Task: estimate the DFT-PBEsol result for a (001) slab of diiron arsenide (P4/nmm, No. 129) (11.5 Å film).
Answer: DOS near EF (about ±0.2 eV) 0.856 states/eV per atom, spin polarisation near the Fermi level -46.38 % and largest on-site spin moment 2.466 μ_B

Q: What does DFT (LDA) give for VSSe (P63mc, No. 186)?
A: The DOS near EF (about ±0.2 eV) is 0.786 states/eV per atom.